First-principles data

Task: estimate the HSE06 on r²SCAN geometries result for a Zn atom (neighbours O at 1.98, 1.99, 2.01 and 2.01 Å; nearest metal Ga at 3.29 Å; 2.78 Å from the defect) at interstitial H (charge +1; as a hydroxyl; nearest metals Ga at 2.5 Å, In at 2.7 Å, Zn at 2.8 Å, Ga at 3.1 Å and In at 3.1 Å) in amorphous phase of In-Ga-Zn-O with 3:2:1 cation stoichiometry (remark: such values missed their lab check; a learned potential made the glass; includes a lasting rearrangement of the glass).
Answer: QCC C_Q for Zn-67 -11.9 MHz and EFG asymmetry parameter η 0.62

Q: What does r²SCAN with semicore states give for an In atom (bonded to 6 O at 2.16 to 2.24 Å) in amorphous oxide of In and Zn in the atomic ratio 5:1 (pristine structure from quench run 7) (remark: such values missed their lab check, which had only other elements; a learned potential made the glass)?
A: The ¹¹⁵In C_Q is -152 MHz.

Q: What does r²SCAN+rVV10 give for the reaction Si-C + H2 → Si-H + H-C of one molecule with one Si-C bond in a-SiCN:H (21 at.% H, Si₄₆N₃₂C₂₆H₂₈) (at one 1.96 Å bond picked as typical, with the attacked Si bonded to 3 N and 1 C, and the leaving C to 4 Si at angles of 111°, 122° and 127° to the bond, before the molecule comes) (remark: the glass is a bond-switching model)?
A: The partial charge of the attacked silicon from Bader analysis is 2.93 e and the Bader charge of the leaving carbon is -2.66 e.

Q: What does r²SCAN with semicore states give for an In atom (bonded to 5 O at 2.07 to 2.13 Å) in amorphous oxide of In and Ga in the atomic ratio 2:1 (pristine structure from quench run 8) (remark: such values missed their lab check, which had only other elements; a learned potential made the glass; the sign means little, as η is near 1)?
A: The ¹¹⁵In C_Q is 167 MHz.

Q: What does r²SCAN ΔSCF on r²SCAN+rVV10 geometries give for a C atom (bonded to 2 H, O and C; one of 3 alike) of intact adsorbed (3-aminopropyl)triethoxysilane on (2×2)-O_hcp/Ru(0001) at θ_O = 0.25 (0.57 nm⁻² coverage) (remark: its lab check passed, but had no case like this; the hole is probably overscreened in this small cell)?
A: The C 1s core-level binding energy (CLBE, Fermi-level reference, aligned to one measured peak) is 287.24 eV.

Q: What does HSE06 give for the (As_Si + Pt_Si) complex in diamond cubic elemental silicon (Fd3̄m) (lowest formation energy configuration for each q) (remark: the spin is unsure)?
A: The trap level Et − Ev (−/0) is 1.02 eV, the pressure dependence of the (0/-1) level above EV, d(ET − EV)/dP is 0 meV/GPa and the ∂(E_CBM − ε(0/-1))/∂P is -18 meV/GPa.

Q: What does rev-vdW-DF2 give for a bilayer of GaSe-type GaInS2 (S-Ga-In-S from the bottom) on GaSe in AbbA CaaC stacking (stacking written from the bottom layer up, anion sites capitalized, lattice mismatch fully accommodated by strain) (remark: not checked against measurements)?
A: The ΔV (top vacuum − bottom vacuum) is -334.8 mV, the interlayer shear frequency ωS in the rigid-layer model is 14.1 1/cm and the LB mode frequency (rigid-layer approximation) is 26.0 1/cm.

Q: What does HSE06 give for Ni on Ge's site in rutile GeO2 (P42/mnm) (charge -1, spin 1/2, about D2h symmetry, nucleus: Ge with 6 O at 1.85 to 1.92 Å, 2.84 Å from the atom with the most spin, mean of 2 alike) (remark: the isotropic part lacks core polarization)?
A: The isotropic hyperfine coupling A_iso of the ⁷³Ge nucleus is -0.46 MHz and the ⁷³Ge axial hyperfine parameter b (defined by A∥ = a + 2b) is -0.13 MHz.

Task: estimate the r²SCAN+rVV10 result for the reaction Mn* + 2 Cl* + 2 SMe2(g) → Mn vacancy + MnCl2(SMe2)2(g) at a top Mn atom (originally bonded to 5 Cl) on MnCl₂(101̄4) facet (surface area of 1.58 nm² per cell) (remark: not checked against measurements).
Answer: overall reaction energy per atom removed 0.91 eV

Q: What does RPBE on rescaled rev-vdW-DF2 geometries give for atomic Cl on the Al-terminated NiAl(100) surface (1.5 Cl atoms/nm², most stable site) (remark: the same calculation in rev-vdW-DF2 missed its lab check on pure metals; the clean slab may be magnetic)?
A: The E_ads of Cl vs. HCl(g) − ½ H₂(g), negative if exothermic is -1.75 eV.

Q: What does rev-vdW-DF2 give for the loss of one H atom from adsorbed CH₃OH to the Mo(321) surface, leaving CH₃O* and H*, at a C₆H₆ precoverage of 1.2 per nm² (in-plane cell area 1.67 nm²) (remark: this method missed its lab check on clean surfaces' barriers)?
A: The forward barrier Ea,fwd, referenced to the adsorbed reactant is 0.33 eV and the reverse activation barrier from the separately adsorbed products is 2.13 eV.

Q: What does HSE06 on r²SCAN geometries give for an O atom (bonded to 3 In; 2.95 Å from the defect) at two interstitial H from a split H2 (charge 0; as one H on metal and a hydroxyl; the metals nearest to either H are In at 1.7 Å, In at 2.7 Å, In at 2.8 Å, In at 2.9 Å and In at 3.2 Å) in In₂O₃ (amorphous) (remark: such values missed their lab check; a learned potential made the glass; includes a lasting rearrangement of the glass)?
A: The ¹⁷O C_Q is 4.73 MHz.